Calculated properties

- the second transition state in the aqueous cleavage of the Si-N bond of SiF3-N(SiH3)2 (a cluster model of silicon nitride) by OH⁻, 6 further explicit waters, etchant at 1 mol/L, associative path; at this point: Si-O forms: ωB97M-V/SMD//B3LYP-D4 Si-N WBO (bond to leaving group) 0.64, net atomic charge of the silicon centre from intrinsic atomic orbitals 1.92 e, IAO partial charge of the leaving nitrogen atom -1.34 e, Wiberg index for the partially formed Si-O bond 0.18
- fifth intermediate in the aqueous cleavage of the Si-N bond of Si(NH2)F2-N(SiH3)2 (a cluster model of silicon nitride) by H2PO4⁻, 3 further explicit waters, etchant at 1 mol/L, associative path; at this point: adduct: ωB97M-V/SMD//B3LYP-D4 Si-N WBO (bond to leaving group) 0.43, net atomic charge of the silicon centre from intrinsic atomic orbitals 1.86 e, IAO partial charge of the leaving nitrogen atom -1.09 e